Computed values

TiSnO4 (space group I41md); r²SCAN0; calculated band gap: 4.59 eV
3R-NbSe2, S_Se center (site 1 of 2), 1 in every 32 substituted; rVV10 (remark: doubtful: the cells may differ in a second way, such as a distortion that only some of them made, so their differences needn't come from the stated change); DOS within ~0.4 eV of EF: 0.732 states/eV per atom
In3Ga4P5As2 (space group R3m), Si substituting for Ga (site 3 of 4), 1 in 12; HSE06 (remark: doubtful); net magnetic moment of the simulation cell (spin only): 0.500 μB; maximum spin magnetic moment on a single atom: 0.022 μB
RuWO5 (space group Pmma), Va_O (q = 0) center (next to 2 Ru and 1 W), supercell size: 28 atoms, reference: pure elements; PBEsol; formation energy E_f: 3.30 eV